Simulation summary

| Compound | System | Method | Remark | Result |
|---|---|---|---|---|
| amorphous In-Zn oxide (In:Zn = 2:1) | O atom (bonded to 2 In and 2 Zn; 3.67 Å from the defect) at an O vacancy (charge 0; the missing O was bonded to 3 In and 1 Zn; nearest metals In at 2.0 Å, In at 2.1 Å, In at 2.5 Å, Zn at 2.8 Å and In at 3.0 Å) | LAK on r2SCAN geometries | such values missed their lab check; a learned potential made the glass; it may ionize in a larger cell | NQCC C_Q for ¹⁷O -2.12 MHz |
| amorphous In-Ga-Zn oxide (In:Ga:Zn = 1:3:2) | Zn atom (bonded to 4 O and 1 H; to 4 O without the defect; 1.81 Å from the defect) at interstitial H (charge -1; as H on metal; nearest metals Ga at 1.8 Å, Zn at 1.8 Å, Zn at 2.8 Å, In at 2.9 Å and Ga at 3.1 Å) | DFT-r2SCAN | such values missed their lab check; a learned potential made the glass; usually not the lowest form at this charge | C_Q (e²qQ/h) of ⁶⁷Zn -9.1 MHz; electric field gradient asymmetry parameter 0.10 |
| unfunctionalized AlN(10-10) | ordered monolayer of the phosphonic acid C6H7O3P (R-PO(OH)2 → RPO3H* + H*, R = phenyl, H* on a surface anion), surface density 3.24 molecules per nm², 1 in each cell | r2SCAN+rVV10 on rev-vdW-DF2 geometries | this kind of calculation missed its lab check; such changes were mostly too negative; protons moved, so the layer isn't quite the equation's product | vacuum level shift ΔE_vac on coating, excluding band bending 0.79 eV |
| Sc,V-codoped polar orthorhombic HfO2 (Pca2₁) with 9.38% Sc and 9.38% V on the cation sites | cell and ions relaxed to zero stress, single Hf26Sc3V3O64 SQS cell, single-domain state, 1 along the long axis, 3 along P measured from the fluorite phase | r2SCAN+rVV10 | not checked against measurements | e31 -2.64 C/m2; e32 -1.41 C/m2; e15 -0.69 C/m2; e24 0.32 C/m2 |